Crystal; Functional; Remark; Single-path rate of adatom descent at the step via the hopping mechanism at 25 °C [s⁻¹]; Single-path rate of adatom descent at the step via the hopping mechanism at 100 °C [s⁻¹]; Single-path rate of adatom descent at the step via the hopping mechanism at 250 °C [s⁻¹]; Single-path rate of adatom descent at the step via the hopping mechanism at 400 °C [s⁻¹]
isolated In adatom at the B-type step (triangular microfacet) on Ag(111); transition-state theory on PBEsol with r²SCAN+rVV10's prefactor; the same calculation in r2SCAN+rVV10 missed its lab check on barriers; 2.9e+06; 3.7e+07; 6.8e+08; 3.4e+09